Calculated properties

Task: estimate the r2SCAN+rVV10 result for the 119Sn Mössbauer spectrum of Sr2Ag4SnSb3 (P-4m2).
Answer: Sn isomer shift relative to CaSnO3 or SnO2 2.49 mm/s, Sn quadrupole splitting 1.93 mm/s, EFG V_zz (Sn) -23.3 ×10²¹ V/m² and EFG asymmetry (Sn) 0.00

Task: estimate the r2SCAN+rVV10 result for the 119Sn Mössbauer spectrum of copper cadmium tin telluride (Cu2CdSnTe4) (I-42m, No. 121).
Answer: Sn isomer shift relative to CaSnO3 or SnO2 2.06 mm/s, Sn quadrupole splitting 0.09 mm/s, EFG V_zz (Sn) -1.04 ×10²¹ V/m² and EFG asymmetry (Sn) 0.00

Q: What does DFT (r2SCAN) give for the 119Sn Mössbauer spectrum of Zr5Sn2Si2 (Cmce)?
A: The Sn isomer shift relative to CaSnO3 or SnO2 is 1.89 mm/s, the Sn quadrupole splitting is -1.35 mm/s, the EFG V_zz (Sn) is 15.9 ×10²¹ V/m² and the EFG asymmetry (Sn) is 0.40.

Task: estimate the DFT (r2SCAN) result for the 119Sn Mössbauer spectrum of intermetallic LiSrMgSn2 (I-4m2, No. 119).
Answer: Sn isomer shift relative to CaSnO3 or SnO2 1.92 mm/s, Sn quadrupole splitting -0.76 mm/s, EFG V_zz (Sn) 9.16 ×10²¹ V/m² and EFG asymmetry (Sn) 0.16

Task: estimate the DFT (r2SCAN) result for the 119Sn Mössbauer spectrum of LaRh2GaSn (P4/nmm).
Answer: Sn isomer shift relative to CaSnO3 or SnO2 1.68 mm/s, Sn quadrupole splitting 0.40 mm/s, EFG V_zz (Sn) -4.78 ×10²¹ V/m² and EFG asymmetry (Sn) 0.00

Q: What does DFT (r2SCAN) give for the 119Sn Mössbauer spectrum of intermetallic LaRhSn (Pnma, No. 62)?
A: The Sn isomer shift relative to CaSnO3 or SnO2 is 1.80 mm/s, the Sn quadrupole splitting is 0.85 mm/s, the EFG V_zz (Sn) is -10.1 ×10²¹ V/m² and the EFG asymmetry (Sn) is 0.33.

Q: What does DFT (r2SCAN) give for the 119Sn Mössbauer spectrum of Ba2Rh4InSn (P-3m1)?
A: The Sn isomer shift relative to CaSnO3 or SnO2 is 1.62 mm/s, the Sn quadrupole splitting is -1.10 mm/s, the EFG V_zz (Sn) is 13.3 ×10²¹ V/m² and the EFG asymmetry (Sn) is 0.00.

Task: estimate the DFT (r2SCAN) result for the 119Sn Mössbauer spectrum of zirconium tin nitride (Zr3SnN2) (P63/mmc, No. 194).
Answer: Sn isomer shift relative to CaSnO3 or SnO2 2.02 mm/s, Sn quadrupole splitting 2.42 mm/s, EFG V_zz (Sn) -29.2 ×10²¹ V/m² and EFG asymmetry (Sn) 0.00

Q: What does DFT (r2SCAN) give for the 119Sn Mössbauer spectrum of intermetallic HoNiSn (Pnma, No. 62)?
A: The Sn isomer shift relative to CaSnO3 or SnO2 is 1.64 mm/s, the Sn quadrupole splitting is -0.85 mm/s, the EFG V_zz (Sn) is 10.3 ×10²¹ V/m² and the EFG asymmetry (Sn) is 0.08.

Task: estimate the DFT (r2SCAN) result for the 119Sn Mössbauer spectrum of intermetallic Pd8SnBi2 (Immm, No. 71).
Answer: Sn isomer shift relative to CaSnO3 or SnO2 1.48 mm/s, Sn quadrupole splitting 0.30 mm/s, EFG V_zz (Sn) -3.36 ×10²¹ V/m² and EFG asymmetry (Sn) 0.70

Q: What does DFT (r2SCAN) give for the 119Sn Mössbauer spectrum of intermetallic Cu6Zn2Sn (C2/m, No. 12)?
A: The Sn isomer shift relative to CaSnO3 or SnO2 is 1.70 mm/s, the Sn quadrupole splitting is 0.62 mm/s, the EFG V_zz (Sn) is -7.35 ×10²¹ V/m² and the EFG asymmetry (Sn) is 0.29.

Task: estimate the DFT (r2SCAN) result for the 119Sn Mössbauer spectrum of intermetallic Ca2Ga2Sn (Cmmm, No. 65).
Answer: Sn isomer shift relative to CaSnO3 or SnO2 2.13 mm/s, Sn quadrupole splitting 2.17 mm/s, EFG V_zz (Sn) -26.1 ×10²¹ V/m² and EFG asymmetry (Sn) 0.12

Q: What does r2SCAN+rVV10 give for the 119Sn Mössbauer spectrum of SnGe2Se3 (P21/m, No. 11)?
A: The Sn isomer shift relative to CaSnO3 or SnO2 is 2.93 mm/s, the Sn quadrupole splitting is 1.17 mm/s, the EFG V_zz (Sn) is -13.1 ×10²¹ V/m² and the EFG asymmetry (Sn) is 0.71.

Q: What does DFT (r2SCAN) give for the 119Sn Mössbauer spectrum of intermetallic Ta14WSn (Cmmm, No. 65)?
A: The Sn isomer shift relative to CaSnO3 or SnO2 is 1.32 mm/s, the Sn quadrupole splitting is -0.43 mm/s, the EFG V_zz (Sn) is 4.56 ×10²¹ V/m² and the EFG asymmetry (Sn) is 0.96.

Task: estimate the DFT (r2SCAN) result for the 119Sn Mössbauer spectrum of intermetallic Zr4PdSn (P4/mcc, No. 124).
Answer: Sn isomer shift relative to CaSnO3 or SnO2 1.71 mm/s, Sn quadrupole splitting -1.54 mm/s, EFG V_zz (Sn) 18.6 ×10²¹ V/m² and EFG asymmetry (Sn) 0.00

Task: estimate the DFT (r2SCAN) result for the 119Sn Mössbauer spectrum of intermetallic Ca3Ni8Sn (R3m, No. 160).
Answer: Sn isomer shift relative to CaSnO3 or SnO2 1.83 mm/s, Sn quadrupole splitting -0.07 mm/s, EFG V_zz (Sn) 0.86 ×10²¹ V/m² and EFG asymmetry (Sn) 0.00

Q: What does DFT (r2SCAN) give for the 119Sn Mössbauer spectrum of zirconium tin silicide (Zr6Sn2Si) (P-62m, No. 189)?
A: The Sn isomer shift relative to CaSnO3 or SnO2 is 1.70 mm/s, the Sn quadrupole splitting is -0.99 mm/s, the EFG V_zz (Sn) is 11.9 ×10²¹ V/m² and the EFG asymmetry (Sn) is 0.00.

Task: estimate the DFT (r2SCAN) result for the 119Sn Mössbauer spectrum of intermetallic SrMgPt2Sn (I-4m2, No. 119).
Answer: Sn isomer shift relative to CaSnO3 or SnO2 1.69 mm/s

Q: What does DFT (r2SCAN) give for the 119Sn Mössbauer spectrum of intermetallic Mg2InSn2 (Cmmm, No. 65)?
A: The Sn isomer shift relative to CaSnO3 or SnO2 is 2.37 mm/s, the Sn quadrupole splitting is 0.66 mm/s, the EFG V_zz (Sn) is -7.37 ×10²¹ V/m² and the EFG asymmetry (Sn) is 0.70.

Task: estimate the DFT (r2SCAN) result for the 119Sn Mössbauer spectrum of intermetallic PtAuSn4 (P4/mmm, No. 123).
Answer: Sn isomer shift relative to CaSnO3 or SnO2 2.39 mm/s, Sn quadrupole splitting -0.45 mm/s, EFG V_zz (Sn) 4.91 ×10²¹ V/m² and EFG asymmetry (Sn) 0.82

Task: estimate the DFT (r2SCAN) result for the 119Sn Mössbauer spectrum of manganese copper tin germanide (Mn2CuSnGe) (Pmma, No. 51).
Answer: Sn isomer shift relative to CaSnO3 or SnO2 1.78 mm/s, Sn quadrupole splitting 1.65 mm/s, EFG V_zz (Sn) -19.7 ×10²¹ V/m² and EFG asymmetry (Sn) 0.24

Q: What does r2SCAN+rVV10 give for the 119Sn Mössbauer spectrum of PuSnBr5 (P21/m)?
A: The Sn isomer shift relative to CaSnO3 or SnO2 is 4.15 mm/s, the Sn quadrupole splitting is 0.38 mm/s, the EFG V_zz (Sn) is -4.05 ×10²¹ V/m² and the EFG asymmetry (Sn) is 0.89.

Task: estimate the DFT (r2SCAN) result for the 119Sn Mössbauer spectrum of Rb2SnI6O18 (R-3, No. 148).
Answer: Sn isomer shift relative to CaSnO3 or SnO2 -0.01 mm/s, Sn quadrupole splitting 0.10 mm/s, EFG V_zz (Sn) -1.22 ×10²¹ V/m² and EFG asymmetry (Sn) 0.00

Task: estimate the r2SCAN+rVV10 result for the 119Sn Mössbauer spectrum of potassium titanium tin chloride (KTiSn2Cl8) (P2/m, No. 10).
Answer: Sn isomer shift relative to CaSnO3 or SnO2 4.22 mm/s, Sn quadrupole splitting -0.43 mm/s, EFG V_zz (Sn) 4.81 ×10²¹ V/m² and EFG asymmetry (Sn) 0.71

Task: estimate the DFT (r2SCAN) result for the 119Sn Mössbauer spectrum of intermetallic Ba3In2Sn2 (Immm, No. 71).
Answer: Sn isomer shift relative to CaSnO3 or SnO2 1.97 mm/s, Sn quadrupole splitting 0.92 mm/s, EFG V_zz (Sn) -10.4 ×10²¹ V/m² and EFG asymmetry (Sn) 0.60

Q: What does DFT (r2SCAN) give for the 119Sn Mössbauer spectrum of Pd7SnTe2 (I4/mmm)?
A: The Sn isomer shift relative to CaSnO3 or SnO2 is 1.53 mm/s, the Sn quadrupole splitting is 0.27 mm/s, the EFG V_zz (Sn) is -3.20 ×10²¹ V/m² and the EFG asymmetry (Sn) is 0.00.

Task: estimate the DFT (r2SCAN) result for the 119Sn Mössbauer spectrum of intermetallic LaPtSn (P-62m, No. 189).
Answer: Sn isomer shift relative to CaSnO3 or SnO2 1.84 mm/s, Sn quadrupole splitting -0.66 mm/s, EFG V_zz (Sn) 7.91 ×10²¹ V/m² and EFG asymmetry (Sn) 0.00

Task: estimate the r2SCAN+rVV10 result for the 119Sn Mössbauer spectrum of SnRb2Br2Cl2 (I4/mmm, No. 139).
Answer: Sn isomer shift relative to CaSnO3 or SnO2 4.21 mm/s, Sn quadrupole splitting 0.12 mm/s, EFG V_zz (Sn) -1.45 ×10²¹ V/m² and EFG asymmetry (Sn) 0.00

Q: What does DFT (r2SCAN) give for the 119Sn Mössbauer spectrum of intermetallic Ba2Pd5Sn4 (Fmmm, No. 69)?
A: The Sn isomer shift relative to CaSnO3 or SnO2 is 1.90 mm/s, the Sn quadrupole splitting is 1.03 mm/s, the EFG V_zz (Sn) is -11.5 ×10²¹ V/m² and the EFG asymmetry (Sn) is 0.71.

Q: What does DFT (r2SCAN) give for the 119Sn Mössbauer spectrum of intermetallic V3Sn (Pm-3n, No. 223)?
A: The Sn isomer shift relative to CaSnO3 or SnO2 is 1.44 mm/s, the Sn quadrupole splitting is -0.24 mm/s, the EFG V_zz (Sn) is 2.90 ×10²¹ V/m² and the EFG asymmetry (Sn) is 0.00.

Q: What does r2SCAN+rVV10 give for the 119Sn Mössbauer spectrum of SnK2I2Cl2 (C2/m, No. 12)?
A: The Sn isomer shift relative to CaSnO3 or SnO2 is 4.16 mm/s, the Sn quadrupole splitting is 0.26 mm/s, the EFG V_zz (Sn) is -3.09 ×10²¹ V/m² and the EFG asymmetry (Sn) is 0.10.

Task: estimate the r2SCAN+rVV10 result for the 119Sn Mössbauer spectrum of SnRbBr2Cl (I4/mcm, No. 140).
Answer: Sn isomer shift relative to CaSnO3 or SnO2 4.14 mm/s, Sn quadrupole splitting -0.10 mm/s, EFG V_zz (Sn) 1.22 ×10²¹ V/m² and EFG asymmetry (Sn) 0.00